r2SCAN molecular dynamics gives one impact of a neutral 5 eV H atom on amorphous SiO2 with 1.4 free OH per nm² (incident along the normal, aimed at a point 0.1 Å from the highest Si atom, on a line that passes 1.28 Å from O at the top and 1.96 Å from H 0.1 Å above the top, slab at 0 K) (remark: one trajectory, not a mean; a learned potential made the glass) an energy of the most energetic H recoil in the target of 0.03 eV.